According to ωB97M-V/SMD//B3LYP-D4 with 12 explicit outer waters, the displacement of 2 H2O from [TeCl4(H2O)2] by Cl⁻ to yield [TeCl5]⁻ in water (remark: this method missed its lab check; the method's mean absolute error on like measurements is 1.8 log units) has a log10 K_assoc at T = 25 °C of 2.0 and a standard-state reaction Gibbs free energy (25 °C) of -11.6 kJ mol⁻¹.